DFT results

NbNF (space group Imma) by r2SCAN meta-GGA -> incompressibility 117 GPa
La$_2$Zr$_4$Al$_3$C$_3$ (space group C2/m) by r2SCAN meta-GGA -> computed band gap 0.00 eV
VO2F·H2O (space group P1) by r2SCAN+rVV10 -> shear elastic modulus 29 GPa, Young's modulus of elasticity 70 GPa
Ta$_2$S (space group P2/c) by r2SCAN meta-GGA -> calculated density 12.43 g/cm3, formation energy ΔE$_{cp}$ relative to the most competing phases 42 meV/atom, cohesive energy E$_c$ 6.93 eV per atom, DOS(E$_F$) 0.37 per eV per atom
Ba$_4$Zn$_4$Ge$_{19}$(02$\bar{2}$1) slab (space group R3c) by r2SCAN meta-GGA -> specific surface energy 0.74 J/m²
Cu2W4O13 (space group P-1) by r2SCAN meta-GGA -> E$_{form}$ -1.98 eV per atom
Ca$_3$SbN(10$\bar{1}$2) slab (space group P6$_3$/mmc) by r2SCAN meta-GGA -> specific surface energy 0.93 J/m²
CaCu2O4 (space group I41/a), (211) surface, slab: large by the study of adsorption in HSE06+D4 (starting from r2SCAN's structures) -> adsorption energy E$_{ads}$ of OH calculated using HSE06 with the D4 dispersion correction -0.89 eV
HoSc$_3$Se (space group Pbcm) by a learned potential, on slabs that it relaxed and DFT didn't -> average surface energy of the equilibrium crystal shape from slabs relaxed with a machine-learned potential rather than DFT 0.86 J/m², percentage area of the dominant form in the equilibrium habit, from slabs optimised with a machine-learned interatomic potential and not DFT 52 %, equilibrium crystal shape (ECS) flatness (slabs relaxed by ML potential, not DFT) 1.98, elongation of the Wulff polyhedron based on surface slabs relaxed by a machine-learned force field instead of DFT 1.01, Wulff shape sphericity (MLIP-relaxed slabs, no DFT relaxation) 0.81
Ni8OSe15 (space group Cm) by HSE06 hybrid DFT -> computed band gap 1.17 eV
Ca$_4$Ta$_2$O$_9$ (space group P$\bar{3}$c1), neutral Ta vacancy by r2SCAN meta-GGA -> ΔM$_{tot}$ per vacancy 1 μ_B
YMnTiO$_4$F (space group Pnma) by HSE06 hybrid DFT -> computed band gap 3.96 eV
AuSi7(P2O7)8 (space group P-1) by HSE06 hybrid DFT -> E$_{form}$ -2.29 eV per atom
SbP$_6$ (space group C2/m) by r2SCAN+rVV10 -> net magnetic moment μ 0.00 μB per atom
K$_3$SbO(0001) slab (space group P3m1) by r2SCAN+rVV10 (remark: perhaps lowered by a distortion) -> specific surface energy 0.25 J/m²
YCo$_4$B(10$\bar{1}$2) slab (space group P6/mmm) by r2SCAN meta-GGA -> work function 4.19 eV